Calculated properties

Zn2GeSiN4 (space group P21)
functional: LDA
me*: 0.28 m0